DFT results

PBE+SOC predicts that PtPd$_3$Ge$_4$ (platinum palladium germanide) (space group Pm) (under biaxial strain of -3% in the (001) plane) has a DOS within ~0.2 eV of E$_F$ of 0.321 states/eV per atom.